Calculations on the hcp-Ru asymmetric 77° (9 -5 -4 -3)/(-3 8 -5 -7) grain boundary with O impurities (energetically lowest configuration sampled, 8.69 solute atoms per square nanometre) with DFT (PBEsol) (remark: not checked against measurements; the solute changed the boundary's structure; a lower structure may exist) yield a segregation energy per solute, mean, from its most favourable site in bulk Ru (negative if bound) of -2.47 eV.